Computed values

| Formula | System | Functional | Remark | Adiabatic EA [eV] |
|---|---|---|---|---|
| gaseous TiCl2(dmae) | name: dichloro(2-dimethylaminoethoxo)titanium | ωB97M-V//ωB97X-D3(BJ) | not checked against measurements | 0.86 |